Calculated properties

ordered Hf₀.₅Zr₀.₅O₂ (Pc, no. 7), F–F defect pair (F_O–F_O), polar orthorhombic phase, Hf and Zr in alternate (001) planes, charge -1, spin 1/2, on the O site with 1 Hf and 2 Zr at a mean 2.11 Å and the O site with 1 Hf and 2 Zr at a mean 2.11 Å, about C1 symmetry / HSE06 hybrid DFT (remark: this charge is never the stable one) / N↑ − N↓ summed over all F atoms 0.10 electrons / N↑ − N↓ summed over all Hf atoms 0.07 electrons / N↑ − N↓ summed over all O atoms 0.20 electrons / N↑ − N↓ summed over all Zr atoms 0.62 electrons